Computed values

At the B2GP-PLYP-D3(BJ)//ωB97X-D3(BJ) level, the gas-phase dissociative electron attachment e⁻ + SnMe3(OCH2CF3) → SnMe3 + OCH2CF3⁻ (remark: not checked against measurements) shows a thermodynamic threshold energy at 0 K of 1.32 eV.